DFT results

BEEF-vdW on rescaled rev-vdW-DF2 geometries gives F substituting for one Mo atom at a depth of 2.4 Å in Si-terminated hexagonal MoSi$_2$(10$\bar{1}$1) (F moves off-site on relaxation) (remark: the same calculation in rev-vdW-DF2 missed its lab check on pure metals; metastable, as the impurity lies over 1 eV lower away from the site) a substitution energy (F taken from gaseous HF minus ½ H2, Mo returned to solid Mo) of 3.18 eV and a segregation energy (from the like site 4.6 Å deep, negative if this site is favored) of -0.77 eV.

BEEF-vdW on rescaled rev-vdW-DF2 geometries gives B substituting for one Co atom at a depth of 3.8 Å in Co/Si-terminated CoSi$_2$(110) (remark: the same calculation in rev-vdW-DF2 missed its lab check on pure metals) a substitution energy (B taken from gaseous BH3 minus 3/2 H2, Co returned to ferromagnetic solid Co) of 0.70 eV.

rev-vdW-DF2 predicts that Ru/Si-terminated CsCl-type RuSi(110) with one Ru atom replaced by Ga at a depth of 2.2 Å (remark: this method missed its lab check on pure metals) has a substitution energy (Ga taken from gaseous GaH3 minus 3/2 H2, Ru returned to solid Ru) of 0.83 eV and a segregation energy (from the like site 4.2 Å deep, negative if this site is favored) of -0.85 eV.

RPBE on rescaled rev-vdW-DF2 geometries predicts that Mg in place of one Ta atom 1.2 Å below the Si-terminated TaSi2(10-12) surface (Mg relaxes off the site) (remark: the same calculation in rev-vdW-DF2 missed its lab check on pure metals) has a substitution energy (Mg taken from solid Mg, Ta returned to solid Ta) of 1.00 eV and a segregation energy (from the like site 4.2 Å deep, negative if this site is favored) of -1.80 eV.

r²SCAN+rVV10 on rescaled rev-vdW-DF2 geometries gives substitutional Ga on one Si site 3.0 Å below the Si-terminated NiSi$_2$(111) surface (remark: the same calculation in rev-vdW-DF2 missed its lab check on pure metals) a substitution energy (Ga taken from gaseous GaH3 minus 3/2 H2, Si returned to solid Si) of -1.85 eV and a segregation energy (from the like site 4.6 Å deep, negative if this site is favored) of 0.01 eV.

r²SCAN gives Ir on Pd's site in amorphous Pd78Cu6Si16 (mean over sites) (remark: not checked against measurements; a learned potential made the glass) a substitution energy (against bulk Ir and bulk Pd) of 0.84 eV.

BEEF-vdW on rescaled rev-vdW-DF2 geometries predicts that Zr substituting for one Al atom at a depth of 4.9 Å in Al/Sc-terminated Al$_3$Sc(111) (remark: the same calculation in rev-vdW-DF2 missed its lab check on pure metals) has a substitution energy (Zr taken from solid Zr, Al returned to solid Al) of 1.12 eV.

rev-vdW-DF2 gives Br in place of one Si atom 3.2 Å below the Si-terminated Mo3Si(110) surface (remark: this method missed its lab check on pure metals) a substitution energy (Br taken from gaseous HBr minus ½ H2, Si returned to solid Si) of 5.03 eV.

RPBE on rescaled rev-vdW-DF2 geometries gives substitutional Pt on one Al site 5.4 Å below the Al-terminated Al$_3$Ti(110) surface (remark: the same calculation in rev-vdW-DF2 missed its lab check on pure metals) a substitution energy (Pt taken from solid Pt, Al returned to solid Al) of -0.84 eV.

rev-vdW-DF2 predicts that O in place of one N atom in the top plane of the TiN(100) surface (remark: this method missed its lab check on pure metals) has a substitution energy (O taken from gaseous H2O minus H2, N returned to gaseous NH3 minus 3/2 H2) of -0.59 eV.

r²SCAN+rVV10 on rescaled rev-vdW-DF2 geometries predicts that a substitutional Si impurity at a lattice site 0.3 Å beneath the (10$\bar{1}$1) surface of Ru (remark: the same calculation in rev-vdW-DF2 missed its lab check on pure metals) has a substitution energy (Si taken from solid Si, Ru returned to solid Ru) of -1.70 eV and a segregation energy (from the like site 4.4 Å deep, negative if this site is favored) of -1.27 eV.

rev-vdW-DF2 predicts that As_Si in NiSi(010) (Ni/Si-terminated, site depth 1.6 Å) (shortest axis b, longest axis c) (remark: this method missed its lab check on pure metals; metastable, as a structure with a displaced host atom lies lower) has a substitution energy (As taken from gaseous AsH3 minus 3/2 H2, Si returned to solid Si) of -0.14 eV and a segregation energy (from the like site 5.0 Å deep, negative if this site is favored) of -0.02 eV.